Simulation summary

## cubic BaCaPd<sub>4</sub> (F-43m)
DFT-r2SCAN results
perceptual lightness L*: 81
CIELAB red-green coordinate a*: -4
CIE b*: 15
CIELAB chroma: 16

## monoclinic Cu<sub>2</sub>HgSnTeS<sub>3</sub> (Cm)
DFT-r2SCAN results
perceptual lightness L*: 61
CIELAB red-green coordinate a*: -1
CIE b*: 2
CIELAB chroma: 2

## tetragonal Pt<sub>6</sub>InSn (P4/mmm)
DFT-r2SCAN results
perceptual lightness L*: 85
CIELAB red-green coordinate a*: -5
CIE b*: 4
CIELAB chroma: 7

## Ca2Zn2Al (C2/m)
DFT-r2SCAN results
perceptual lightness L*: 84
CIELAB red-green coordinate a*: 0.00
CIE b*: 4
CIELAB chroma: 4

## hexagonal SrHgCd (P-6m2)
DFT-r2SCAN results
perceptual lightness L*: 82
CIELAB red-green coordinate a*: -1
CIE b*: 5
CIELAB chroma: 5

## orthorhombic SrYAu<sub>2</sub>Ga<sub>4</sub> (Amm2)
DFT-r2SCAN results
perceptual lightness L*: 80
CIELAB red-green coordinate a*: 0.00
CIE b*: -1
CIELAB chroma: 1

## monoclinic Sr<sub>2</sub>Ca<sub>2</sub>Ga<sub>3</sub> (C2/m)
DFT-r2SCAN results
perceptual lightness L*: 81
CIELAB red-green coordinate a*: -1
CIE b*: 5
CIELAB chroma: 5

## orthorhombic ScNbRu<sub>2</sub> (Pmma)
DFT-r2SCAN results
perceptual lightness L*: 80
CIELAB red-green coordinate a*: 0.00
CIE b*: 1
CIELAB chroma: 1

## cubic UPuRuPd (F-43m)
DFT-r2SCAN results
perceptual lightness L*: 85
CIELAB red-green coordinate a*: 0.00
CIE b*: 1
CIELAB chroma: 1

## Ir2ErSi2 (No. 139)
DFT-r2SCAN results
perceptual lightness L*: 74
CIELAB red-green coordinate a*: 5
CIE b*: 4
CIELAB chroma: 6

## cubic ScMgAuGa (F-43m)
DFT-r2SCAN results
perceptual lightness L*: 74
CIELAB red-green coordinate a*: 6
CIE b*: -10
CIELAB chroma: 11

## tetragonal CaMgAu<sub>2</sub>Al (I-4m2)
DFT-r2SCAN results
perceptual lightness L*: 89
CIELAB red-green coordinate a*: 1
CIE b*: 9
CIELAB chroma: 9

## cubic Ba<sub>2</sub>RuNbO<sub>6</sub> (Fm-3m)
DFT-r2SCAN results
perceptual lightness L*: 59
CIELAB red-green coordinate a*: 10
CIE b*: 4
CIELAB chroma: 10

## cubic Ir<sub>3</sub>Ga<sub>7</sub> (Im-3m)
DFT-r2SCAN results
perceptual lightness L*: 63
CIELAB red-green coordinate a*: 7
CIE b*: -5
CIELAB chroma: 9

## Th2Co (C2/m)
DFT-r2SCAN results
perceptual lightness L*: 85
CIELAB red-green coordinate a*: 0.00
CIE b*: 2
CIELAB chroma: 2

## orthorhombic CaAg<sub>6</sub>Al<sub>6</sub> (Immm)
DFT-r2SCAN results
perceptual lightness L*: 86
CIELAB red-green coordinate a*: 1
CIE b*: 1
CIELAB chroma: 1

## rhombohedral BaIr<sub>3</sub>Si<sub>7</sub> (R-3c)
DFT-r2SCAN results
perceptual lightness L*: 72
CIELAB red-green coordinate a*: -1
CIE b*: -3
CIELAB chroma: 3

## ScIr4Ge2 (P42/mnm)
DFT-r2SCAN results
perceptual lightness L*: 80
CIELAB red-green coordinate a*: -1
CIE b*: 2
CIELAB chroma: 2

## orthorhombic Y<sub>2</sub>RhPdGa<sub>4</sub> (Amm2)
DFT-r2SCAN results
perceptual lightness L*: 77
CIELAB red-green coordinate a*: 1
CIE b*: 6
CIELAB chroma: 6

## CaNi2Cu (R-3m)
DFT-r2SCAN results
perceptual lightness L*: 80
CIELAB red-green coordinate a*: 1
CIE b*: 5
CIELAB chroma: 5

## orthorhombic Sr<sub>2</sub>Mg<sub>5</sub>Zn<sub>5</sub> (Pmmm)
DFT-r2SCAN results
perceptual lightness L*: 87
CIELAB red-green coordinate a*: 1
CIE b*: 3
CIELAB chroma: 3

## monoclinic Sc<sub>4</sub>GeAsSe<sub>2</sub> (P2/m)
DFT-r2SCAN results
perceptual lightness L*: 68
CIELAB red-green coordinate a*: 1
CIE b*: 5
CIELAB chroma: 5

## cubic TbB<sub>6</sub> (Pm-3m)
DFT-r2SCAN results
perceptual lightness L*: 42
CIELAB red-green coordinate a*: 7
CIE b*: -25
CIELAB chroma: 26

## orthorhombic TbRhZn (Pnma)
DFT-r2SCAN results
perceptual lightness L*: 79
CIELAB red-green coordinate a*: 0.00
CIE b*: 1
CIELAB chroma: 1